Computed values

a Ti₄CN₃(010) slab (P2/c, monoclinic) (12.0 Å thick film) was studied in r2SCAN meta-GGA, where its density of electronic states g(E) within roughly 0.2 eV on either side of the Fermi level equals 0.385 states/eV per atom.

Within HSE06 hybrid DFT, a CoAl₂Si₂(010) slab (C2/m, monoclinic) (5.5 Å thick film) (remark: doubtful: it includes the strain energy of another functional's geometry) is found to have a surface energy γ of 1.52 J m⁻².